Calculated properties

With DFT-HSE06, we obtain for ordered Ga$_2$Se$_{2.5}$S$_{0.5}$ (Cm, no. 8) an ω$_{max}$(Γ) of the simulation cell of 351.4 cm-1 and a mixing energy relative to Ga$_2$S$_3$ and Ga$_2$Se$_3$ in the Cm structure of 5.069 meV per atom.
With SevenNet-0+D3(BJ) (machine-learned potential), we obtain for LiAg$_3$TiSeS$_3$ (R3m, no. 160) an ω$_{max}$(Γ) of the simulation cell of 350.4 cm-1.
With DFT-PBEsol, we obtain for Cs4H4SeS3 (Cm) an ω$_{max}$(Γ) of the simulation cell of 2571 cm-1.
Calculations on Sr$_3$MgO$_4$ (Cmmm, no. 65) with DFT-PBEsol yield an ω$_{max}$(Γ) of the simulation cell of 492.9 cm-1.